{"compound": "intermetallic Hf2ZrPb3", "space_group": "Cmmm, #65", "method": "PET-OMat-S (machine-learned potential)", "formation enthalpy [eV atom⁻¹]": 0.01}
{"compound": "Ag3As11 (silver arsenide)", "space_group": "Cm, #8", "system": "(001) in-plane biaxial strain of -2%", "method": "MACE-MPA-0 (machine-learned potential)", "remark": "doubtful: a label or description may not fit the structure that was computed", "average in-plane stress (σxx + σyy)/2 (tensile > 0) [GPa]": -1.055}
{"compound": "InSnSb (indium tin antimonide)", "space_group": "P63mc, #186", "method": "WC", "atomic volume [Å³/atom]": 29.5}
{"compound": "Al4N2PSb", "space_group": "Pm, #6", "system": "+0.5% axial strain in the [001] direction", "method": "HSE12", "computed band gap [eV]": 0.00}
{"compound": "Mg5S3Te2", "space_group": "Imm2", "method": "PET-MAD-S 1.6 (machine-learned potential)", "formation enthalpy [eV atom⁻¹]": -1.40}
{"compound": "GeC", "space_group": "R-3m, #166", "method": "HSE", "computed band gap [eV]": 1.21}
{"compound": "CdZrCu4", "space_group": "F-43m", "method": "WC", "formation enthalpy [eV atom⁻¹]": -0.18}
{"compound": "SO2", "space_group": "Aea2, #41", "method": "r²SCAN+rVV10", "computed direct gap Eg,dir [eV]": 3.571}
{"compound": "CaZn2SiGe", "space_group": "Cmcm, #63", "method": "GGA-PBEsol", "remark": "doubtful: it relaxed to a cell whose proportions differ from the given one's by over 8%", "DOS within ~0.4 eV of EF [states/eV per atom]": 0.256, "maximum phonon frequency at Γ (simulation cell) [cm-1]": 378.6, "mixing energy relative to CaZn2Si2 and CaZn2Ge2 in the I4/mmm structure [meV/atom]": 1.752}
{"compound": "MgCN2", "space_group": "R-3m, #166", "system": "(0001) in-plane biaxial strain of -2%", "method": "r²SCAN", "minimum optical phonon frequency ω_min at the Γ point (imaginary modes negative) [cm-1]": 270.4, "one-third of the trace of the high-frequency dielectric tensor": 3.232, "directionally averaged long-wavelength refractive index": 1.798, "refractive index difference ne − no": 0.510}
{"compound": "RbNa2CuS2 (rubidium sodium copper sulfide)", "space_group": "I4/mmm, #139", "method": "DD-r²SCANH", "computed band gap [eV]": 4.33}
{"compound": "MgCu2S2", "space_group": "P-3m1", "method": "WC+SOC", "computed band gap [eV]": 0.68}
{"compound": "ZrV2B2 (zirconium vanadium boride)", "space_group": "I4/mmm, #139", "method": "r²SCAN", "ρλ product along [001] [10⁻¹⁶ Ω m²]": 12.02}
{"compound": "YCuMnGe2 (yttrium copper manganese germanide)", "space_group": "I-4m2, #119", "system": "+1.5% axial strain in the [110] direction", "method": "r²SCAN", "remark": "without LO-TO splitting", "top zone-centre optical mode [cm-1]": 259}
{"compound": "Na3TaS2Se2", "space_group": "Fmm2, #42", "method": "GGA-PBEsol", "ε(0)": 11.8}
{"compound": "Ga2SbSe", "space_group": "P4/mmm, #123", "method": "DFT-LDA", "atomic volume [Å³/atom]": 21.7}
{"compound": "InAlO3", "space_group": "R3m", "system": "+1.5% uniaxial strain along [11-20], other dimensions held", "method": "DD-PBE0", "computed direct gap Eg,dir [eV]": 4.689}
{"compound": "RuPd2NiGe2 (ruthenium palladium nickel germanide)", "space_group": "P-4m2, #115", "method": "HISS", "DOS within ~0.2 eV of EF [states/eV per atom]": 0.437}
{"compound": "LiAgGa2S4 (lithium silver gallium sulfide)", "space_group": "I-42m, #121", "system": "(001) in-plane biaxial strain of -1.2%", "method": "DFT-LDA", "minimum optical phonon frequency ω_min at the Γ point (imaginary modes negative) [cm-1]": 60.71}
{"compound": "Zn2SSe", "space_group": "Pmm2, #25", "method": "HSEsol", "computed direct gap Eg,dir [eV]": 2.625}
{"compound": "Sr2Nb2O7", "space_group": "Cmc21", "method": "TASK", "computed band gap [eV]": 3.59, "lab value": "band gap 4.0 eV (layered perovskite)"}
{"compound": "Cs2Ag2SeTe", "space_group": "P-6m2, #187", "system": "constrained to the Rb2Ag2SeTe lattice", "method": "HSE", "computed band gap [eV]": 1.09}
{"compound": "Na2AsF5", "space_group": "I4mm, #107", "method": "SCAN+rVV10", "me* [m_0]": 0.99}
{"compound": "Cd3Hg2S5 (cadmium mercury sulfide)", "space_group": "R3m, #160", "method": "r²SCAN", "remark": "doubtful", "average lattice thermal conductivity at room temperature [W m⁻¹ K⁻¹]": 1.538, "κph(300 K) perpendicular to the c axis [W m⁻¹ K⁻¹]": 1.898, "direction-averaged lattice contribution to the thermal conductivity at room temperature with every element isotopically pure [W m⁻¹ K⁻¹]": 1.563}
{"compound": "NbCrC2 (niobium chromium carbide)", "space_group": "P4/mmm, #123", "method": "GGA-PBEsol", "net spin moment [Bohr magnetons per atom]": 0.41}
{"compound": "MgHgS2 (magnesium mercury sulfide)", "space_group": "P3m1, #156", "method": "PET-OMAD-S (machine-learned potential)", "minimum optical phonon frequency ω_min at the Γ point (imaginary modes negative) [cm-1]": 20.64}
{"compound": "NiRu3", "space_group": "C2/m", "method": "GGA-PBEsol", "computed band gap [eV]": 0.00}
{"compound": "NbTaSi2C4", "space_group": "P3m1, #156", "system": "-1.6% axial strain in the [11-20] direction", "method": "BEEF-vdW", "DOS within ~0.2 eV of EF [states/eV per atom]": 0.398, "strain energy [meV/atom]": 3.362, "uniaxial stress (tension positive) [GPa]": -5.305}
{"compound": "WCo2Ni", "space_group": "I4/mmm", "method": "GGA-PBEsol", "elastic constant C13 [GPa]": 238.8, "elastic constant C33 [GPa]": 417.2, "elastic constant C44 [GPa]": 177.0, "Voigt-Reuss-Hill Poisson ratio ν_VRH": 0.301, "aggregate compressional wave velocity VP [km/s]": 6.010, "shear sound speed (polycrystalline) [km/s]": 3.206}
{"compound": "HfSnO4 (hafnium tin oxide)", "space_group": "Cmmm, #65", "system": "(001) in-plane biaxial strain of -3%", "method": "r²SCAN", "atomic volume [Å³/atom]": 11.8}
{"compound": "InAl2N3 (indium aluminum nitride)", "space_group": "P3m1, #156", "system": "3 GPa", "method": "BLYP", "atomic volume [Å³/atom]": 12.6}
{"compound": "YZn3Sb3", "space_group": "P63/mmc", "method": "SevenNet-0 (machine-learned potential)", "formation enthalpy [eV atom⁻¹]": -0.33}